Formula	Symmetry	Method	Result
sodium mercury indium chloride (NaHgInCl6)	P-31c	r2SCAN+rVV10	calculated direct gap Eg,dir with spin-orbit coupling included 3.18 eV
Cu-Ag-Zn compound Cu3Ag3Zn2	Amm2	r²SCAN	ρλ product along the least favorable axis 11.1 ×10⁻¹⁶ Ω m²
Sc-Mg compound Sc4Mg	I4/m	r²SCAN	nearest-neighbour spacing d(Sc–Sc) 3.22 angstrom; first-neighbor distance r(Sc–Mg) 3.25 angstrom
lanthanum rhodium iridium germanide (La2RhIr4Ge3)	P-4m2	r²SCAN	density of states at the Fermi energy including spin-orbit interaction 0.50 per eV per atom
rubidium chromium tin bromide (Rb3Cr2SnBr9)	P-3m1	r2SCAN+U+rVV10	mean atomic volume 32 Å3/atom
LiCs2PS4	P-1	r2SCAN+rVV10 shifted to the HSE06 gap	RI (long-wavelength limit) 1.97; high-frequency dielectric constant 3.88; real part of the complex refractive index at 589 nm 2.03; long-wavelength Δn 0.012; optical birefringence at 589 nm 0.014; νd 24
sodium thallium indium oxide (Na3Tl2InO6)	C2/m	r²SCAN	elastic constant C46 -7.0 GPa
Sb3Te	Pmm2	r2SCAN+rVV10	nearest-neighbour spacing d(Sb–Sb) 2.92 angstrom; first-neighbor distance r(Sb–Te) 3.12 angstrom
La5Cu	P4/mmm	r²SCAN	ΔEf 0.0 eV per atom
Pt-Cu-Au compound PtCu2Au6	C2/m	r²SCAN	mean atomic volume 16 Å3/atom
Mg-Zr-Cu compound MgZr2Cu	P4mm	r²SCAN	colour parameter L* 83; a* value 1; CIELAB b* 2; C* (CIELAB color) 2
rubidium potassium vanadium fluoride (RbK2VF5)	Immm	r2SCAN+U	net magnetization 0.0 μB/atom